{"compound": "Sc2In2AlGaN6", "space_group": "Pm, #6", "system": "+1% biaxial (010) strain at constant perpendicular cell length", "method": "GGA-PBE", "energy relative to the unstrained cell [meV/atom]": 2.956, "mean in-plane stress, positive in tension [GPa]": 4.365}
{"compound": "ordered Mg0.5Zn0.5O", "space_group": "C2/m, #12", "system": "-1% strain applied along the [001] axis", "method": "GGA-PBEsol", "energy relative to the unstrained cell [meV/atom]": 0.810, "uniaxial stress, positive in tension [GPa]": -2.530}
{"compound": "Sr2TiSnO6", "space_group": "P4/mmm", "system": "+1% uniaxial strain along [100], other dimensions held", "method": "rigid-ion Morse (force field)", "energy relative to the unstrained cell [meV/atom]": 1.162, "uniaxial stress, positive in tension [GPa]": 2.877}
{"compound": "WTiSe2Te2", "space_group": "P-6m2", "system": "+1.5% biaxial strain in the (0001) plane, other dimensions held", "method": "rev-vdW-DF2", "energy relative to the unstrained cell [meV/atom]": 4.955, "mean in-plane stress, positive in tension [GPa]": 2.273}